{"compound": "monoclinic SrLaVO4", "space_group": "Cc, #9", "method": "r2SCAN+U", "La 5d orbital occupancy per atom": 1.2, "VBM-referenced center of mass of the occupied La 5d partial DOS [eV]": -4.30, "La 4f orbital occupancy per atom": 0.2, "VBM-referenced center of mass of the occupied La 4f partial DOS [eV]": -3.42, "V 3d orbital occupancy per atom": 3.1, "VBM-referenced center of mass of the occupied V 3d partial DOS [eV]": -2.59}
{"compound": "orthorhombic CsPtNpS3", "space_group": "Cmcm, #63", "method": "r2SCAN+rVV10", "Pt magnetic moment [μ_B]": -0.20, "Np magnetic moment [μ_B]": 2.93}
{"compound": "Ca6RuSb2", "space_group": "P-62m", "method": "r2SCAN+rVV10", "maximum spin moment within an atomic sphere [μ_B]": 0.59}
{"compound": "orthorhombic Au4InBi", "space_group": "Cmcm, #63", "method": "r²SCAN", "reflectivity (450 nm) [%]": 67, "reflectivity (550 nm) [%]": 70, "reflectivity (633 nm) [%]": 73, "reflectivity (650 nm) [%]": 73}
{"compound": "ErPtF7", "space_group": "P21/c", "method": "r²SCAN", "elastic stiffness C11 [GPa]": 108, "elastic stiffness C12 [GPa]": 31.5, "elastic stiffness C13 [GPa]": 53.9, "elastic stiffness C22 [GPa]": 77.7, "elastic stiffness C23 [GPa]": 52.4, "elastic stiffness C33 [GPa]": 116}
{"compound": "C5H8N12O5", "space_group": "P-1", "method": "r2SCAN+rVV10", "electron density-of-states effective mass [m_e]": 14, "effective density of states in the conduction band at 300 K [cm^-3]": 1.4e+21, "E_CB2 − E_CB1 [eV]": 0.00, "valence band DOS mass [m_e]": 15, "effective valence band density of states (300 K) [cm^-3]": 1.4e+21, "energy separation between the two highest valence bands [eV]": 0.11}
{"compound": "tetragonal Mg2InGa2", "space_group": "P4/mbm, #127", "method": "r²SCAN", "imaginary dielectric function ε2 (interband only) at 3 eV": 7.3, "imaginary dielectric function ε2 (interband only) at 5 eV": 2.1}
{"compound": "Ca2Rh", "space_group": "I4/mmm", "method": "r2SCAN+rVV10", "electric field gradient Vzz at Ca [×10²¹ V/m²]": -0.06, "asymmetry parameter η of the Ca EFG tensor": 0.00, "modulus of the calcium nuclear quadrupole coupling e²Qq/h [MHz]": 0.062, "highest zero-field quadrupole resonance frequency of the Ca nuclei [MHz]": 0.013, "electric field gradient Vzz at Rh [×10²¹ V/m²]": 5.37, "asymmetry parameter η of the Rh EFG tensor": 0.00}